First-principles data

When a (11-20) slab of Pt2ZnGe2 (about 9 Å thick (on the ordered crystal's own axes), with Pd for the outermost Pt) is calculated with r²SCAN, the density of states N(E) averaged over approximately EF ± 0.2 eV is 0.309 states/eV per atom.

When tetragonal LaYSbO2 (I4mm) is calculated with OFR2, the density of states N(E) averaged over approximately EF ± 0.2 eV is 0.160 states/eV per atom.

We ran r²SCAN on tetragonal HfZr2TiN4 (110) (P4mm) (9.0 Å film) and found that its density of states N(E) averaged over approximately EF ± 0.2 eV is 0.407 states/eV per atom.

When monoclinic Pd4AuIn (010) (C2/m) (3.9 Å film) is calculated with r²SCAN, the density of states N(E) averaged over approximately EF ± 0.2 eV is 0.691 states/eV per atom.

When hexagonal Sc4InAl (11-20) (P-6m2) (4.9 Å film) is calculated with HSE, the density of states N(E) averaged over approximately EF ± 0.2 eV is 1.286 states/eV per atom.

We ran DFT-LDA on tetragonal TaPt (101) (P4/mmm) (13.8 Å film) and found that its density of states N(E) averaged over approximately EF ± 0.2 eV is 0.690 states/eV per atom.

When trigonal Ti2AgAl3 (11-20) (P3m1) (8.7 Å film) is calculated with HSE, the density of states N(E) averaged over approximately EF ± 0.2 eV is 0.434 states/eV per atom.

We ran r2SCAN+rVV10 on hexagonal Ni3Sn (10-10) (9.1 Å film) and found that its density of states N(E) averaged over approximately EF ± 0.2 eV is 1.014 states/eV per atom.

When orthorhombic scandium digermanide (100) (Cmcm) (3.9 Å film) is calculated with HSE, the density of states N(E) averaged over approximately EF ± 0.2 eV is 0.712 states/eV per atom.

We ran DFT-LDA on tetragonal ScRuNiSi2 (I-4m2) and found that its density of states N(E) averaged over approximately EF ± 0.2 eV is 0.496 states/eV per atom.

When MoSi2-type Au2Al (100) (I4/mmm) (11.7 Å film) is calculated with WC, the density of states N(E) averaged over approximately EF ± 0.2 eV is 0.277 states/eV per atom.

We ran r²SCAN on the (100) surface of Pd5Au2Sb (I4/mmm) (4.1 Å film) (remark: doubtful) and found that its density of states N(E) averaged over approximately EF ± 0.2 eV is 0.523 states/eV per atom.

When the (10-10) surface of YCuIn (P-62m) (12.9 Å film) is calculated with SG4, the density of states N(E) averaged over approximately EF ± 0.2 eV is 0.715 states/eV per atom.

We ran HSE12s on trigonal Mg6Ir2Ag (0001) (P-3m1) (8.5 Å film) and found that its density of states N(E) averaged over approximately EF ± 0.2 eV is 0.275 states/eV per atom.

When orthorhombic AgCu6 (100) (Immm) (3.9 Å film) is calculated with HISS, the density of states N(E) averaged over approximately EF ± 0.2 eV is 0.242 states/eV per atom.

When rhombohedral calcium iridate (0001) (R-3) (4.8 Å film) is calculated with optB88-vdW, the density of states N(E) averaged over approximately EF ± 0.2 eV is 0.730 states/eV per atom, the spin polarization near the Fermi level is -42.99 % and the maximum site-projected spin moment is 0.578 Bohr magnetons.

When monoclinic Cu2RhSe4 (001) (P2/m) (17.1 Å film) is calculated with GGA-PBEsol, the density of states N(E) averaged over approximately EF ± 0.2 eV is 0.350 states/eV per atom.

When tetragonal V3Ga2 (100) (P4/mbm) (13.0 Å film) is calculated with HISS, the density of states N(E) averaged over approximately EF ± 0.2 eV is 0.460 states/eV per atom.

When trigonal Ti3MoAl2 (10-10) (P-3m1) (11.6 Å film) is calculated with HSE, the density of states N(E) averaged over approximately EF ± 0.2 eV is 0.421 states/eV per atom.

When cubic CaPtSi (001) (P213) (12.6 Å film) is calculated with r²SCAN, the density of states N(E) averaged over approximately EF ± 0.2 eV is 0.448 states/eV per atom.

We ran TASK on trigonal ZrNbMn4 (10-10) (P-3m1) (12.5 Å film) and found that its density of states N(E) averaged over approximately EF ± 0.2 eV is 0.634 states/eV per atom, its spin polarization near the Fermi level is -18.75 % and its maximum site-projected spin moment is 4.192 Bohr magnetons.

When orthorhombic Hf2ZrIrN (Cmcm) is calculated with GGA-PBEsol, the density of states N(E) averaged over approximately EF ± 0.2 eV is 0.472 states/eV per atom, the isotropic shear modulus μ (Hill approximation) is 90.97 GPa, the VRH-averaged elastic modulus E is 236.6 GPa, the Poisson's ratio from the Hill-averaged bulk and shear moduli is 0.301, the longitudinal acoustic velocity (polycrystalline average) is 4.868 km/s and the transverse wave speed cT in a polycrystalline solid is 2.599 km/s.

When Sc3Zr (P-6m2) is calculated with HSE, the density of states N(E) averaged over approximately EF ± 0.2 eV is 1.504 states/eV per atom and the average electron speed at the Fermi level is 2.443 10⁵ m/s.

We ran r²SCAN on the (100) surface of Ru3Co3Ni2Al4 (P2/m) (6.1 Å film) and found that its density of states N(E) averaged over approximately EF ± 0.2 eV is 0.741 states/eV per atom, its spin polarization near the Fermi level is -13.33 % and its maximum site-projected spin moment is 1.727 Bohr magnetons.